{"formula": "TiSiC2", "sg": "R3m", "case": "biaxial ε∥ = -0.75%, (0001) plane", "xc": "GGA-PBEsol", "calculated smallest direct gap [eV]": 1.345}
{"formula": "PbSb2O6", "sg": "P-31m", "case": "-1% biaxial strain in the (0001) plane", "xc": "HSE06@PBE", "calculated smallest direct gap [eV]": 3.614}